DFT results

decomposition of SiH2I2* to SiHI2* + H* over silicon-terminated Mo3Si(110) with preadsorbed chlorine (8.9 atoms/nm²), in-plane cell area 1.35 nm²; harmonic transition-state theory on RPBE//rev-vdW-DF2 (remark: the surface itself rearranges; the barrier may be too high, as the path starts above the reactants' lowest state; the layer rearranges into a higher form than its reference, and a lower one may exist); log10 of the backward rate constant in s⁻¹ (300 °C, per site at unit coverages) -9.7